HISS gives a slab cut parallel to the (010) plane of Zr2O (~8 Å thick, outermost Zr replaced by Sn) (remark: doubtful: this k-mesh is coarse for a metal) a work function of 4.2 eV.
HSE06 gives a slab cut parallel to the (10-11) plane of Ti4Mo3 (approx. thickness: 11 Å, orientation: {433} (parent cubic basis)) a calculated band gap of 0.0 eV.
r2SCAN gives sulfur on the selenium site (site 4 of 8) in ordered Cd0.875Hg0.125Se [#156] (1/24 substitution) a lattice constant a of 4.337 Å, a lattice constant c of 28.29 Å, a mean distance from the doped site to its 4 nearest neighbours of 2.575 Å and a change in volume per atom of -0.513 %.
PBEsol predicts that the (11-20) face of ordered Zr2CTe0.5Se0.5 [#187] (thickness t = 5.2 Å) has a surface energy of 2.0 J/m².
BLYP gives the (010) face of FrLi2As [#59] (thickness t = 7.0 Å) an ionization energy of 2.4 eV.
r2SCAN gives cobalt on the lithium site in CsLiHgSe2 [#119] (1/5 substitution) (remark: doubtful: the moment doesn't fit the electron count, so bands are partly filled on this k-mesh) a net spin moment of the cell of 2.895 μB and a largest spin moment on one atom of 2.403 μB.
r2SCAN predicts that a neutral vacant strontium site (next to 12 Rh and 6 Zn) in Sr2Rh5Zn5 [#47] (24-atom simulation cell) has a density of states within about 0.4 eV of the Fermi level of 0.667 states/eV per atom.
PBEsol predicts that the (100) surface of CaFePN [P4/nmm] (5.4 Å film) has a work function of 3.7 eV.
HSE06 gives a neutral copper-on-nickel antisite in NiCuAl3 [#156] (30-atom simulation cell) a density of states within about 0.4 eV of the Fermi level of 0.159 states/eV per atom.
r2SCAN predicts that ordered Mo0.5W0.5Cl3Br [#44] (remark: doubtful: it includes the strain energy of another functional's geometry) has a formation energy of -1.0 eV per atom.
HSEsol gives a neutral ruthenium-on-aluminum antisite (next to 2 Co, 4 Rh and 2 Ru) in Ru2Rh3CoAl6 [#139] (24-atom simulation cell) a density of states within about 0.4 eV of the Fermi level of 0.235 states/eV per atom, a spin polarisation near the Fermi level of 4.45 % and a largest spin moment on one atom of 1.726 μB.
BLYP predicts that the (001) face of IrAsTe [#198] (thickness t = 15.4 Å) has an ionization energy of 4.5 eV.
LDA gives the (101) face of Ti5GeSb2 [#140] (thickness t = 6.9 Å) a calculated band gap of 0.0 eV.
BEEF-vdW gives Pt4BiSb3Se4 [#8] a formation energy of -0.4 eV per atom.
HISS predicts that Cu substituting for Au in TiAu2Al [Fm-3m] (1 in 16) has a density of states within about 0.4 eV of the Fermi level of 0.315 states/eV per atom.
PET-OMat-S (machine-learned potential) predicts that the (100) surface of CaCuSn [P4/nmm] (4.4 Å film) has a surface energy of 0.7 J/m².
WC gives the (100) face of ScSeS [#4] (thickness t = 11.0 Å) (remark: doubtful: the cell's symmetry or starting geometry may have kept it from a lower structure) a work function of 4.3 eV.
HSE06 predicts that lead(IV) sulfide [#58] has a formation energy of -0.3 eV per atom.
vdW-DF-cx gives a neutral aluminum-on-gallium antisite (site 2 of 4) in Ga2AlPSb2 [#1] (36-site supercell, all Δμ = 0 relative to the elemental phases) (remark: doubtful: it includes the strain energy of another functional's geometry) a formation energy of -0.3 eV.
r2SCAN+SOC predicts that VMo3Ge5Si3 [#6] has a density of states within about 0.4 eV of the Fermi level of 0.258 states/eV per atom.
r2SCAN gives a neutral Co vacancy in V6MnCo [P4/mmm] (32-atom cell) a density of states within about 0.4 eV of the Fermi level of 1.023 states/eV per atom.
PET-MAD-S 1.6 (machine-learned potential) gives cadmium on the silver site (next to 3 La and 6 Mg) in MgLaAg [#157] (1/9 substitution) a substitution energy of 0.0 eV.
SevenNet-0 (machine-learned potential) predicts that hafnium on the zirconium site in Zr2PtSi2 [#12] (1/14 substitution) has a substitution energy of 0.2 eV.
HISS gives Ti6Cu4InPb5 [#38] a volume of 18 Å³ per atom.
HSEsol predicts that the (100) face of Zn2GaPN4 [#82] (thickness t = 4.5 Å) (remark: doubtful: it includes the strain energy of another functional's geometry) has a surface energy of 2.6 J/m².
vdW-DF3-opt2 predicts that the (110) face of ordered Mg0.5Zn0.5Ag [#225] (thickness t = 11.3 Å) (remark: doubtful: it includes the strain energy of another functional's geometry) has a surface energy of 1.0 J/m².
MS-B86bl predicts that the (110) face of Cu8Sn [#139] (thickness t = 11.0 Å) has a density of states within about 0.2 eV of the Fermi level of 0.329 states/eV per atom.
PBEsol predicts that Zn substituting for B in SrB2PtO6 [R-3] (1 in 8) has a substitution energy of 4.9 eV.
r2SCAN gives the (10-10) face of Zr3Mn3Ge2Si [#189] (thickness t = 11.3 Å) a magnetic moment of 1.1 μB per atom.
r2SCAN+D3(BJ) gives a neutral Pb vacancy in PbCdBr2I2 [C2/m] (36-atom cell, from the pure elements) a formation energy of 4.3 eV.
PET-MAD-S 1.6 (machine-learned potential) gives ordered RbNa0.5Li0.5Te [#115] a bulk modulus of 19 GPa.
r2SCAN gives a neutral nitrogen-on-phosphorus antisite in In3N2P [#9] (36-atom simulation cell) a mean outward shift of the defect site's first shell of neighbours of -0.265 Å and a largest shift of a host atom of 0.295 Å.